YPd3S4 (Pm-3n): theory against experiment

Lattice constant a: experiment: 6.635 Å (NaPt3O4 type, powder diffraction) | calculated: r2SCAN meta-GGA 6.672 Å